DFT results

formula  method  remark  energy change on segregation from the lowest-energy site in bulk Al (negative if energetically favourable) [eV]
Ti diffusion along the Σ19 (331)[1-10] symmetric tilt grain boundary in fcc Al  RPBE  the same calculation in r2SCAN missed its lab check  -0.03